Simulation summary

At the LDA (VWN) level, SbAlPAs [I4_1md] shows a theoretical E_g of 0.0 eV.